Computed values

DFT-PBE gives monoclinic GeSi3TiV in C2, no. 5 (-1.6% uniaxial strain along [001]) an electronic density of states near the Fermi level (within about 0.2 eV) of 0.343 states/eV per atom, a ΔE vs. the undeformed cell of 3.729 meV/atom and a σ (uniaxial, tension positive) of -5.315 GPa.
DFT (LDA) predicts that MgCu3S4 in P4mm has an electronic density of states near the Fermi level (within about 0.2 eV) of 0.316 states/eV per atom.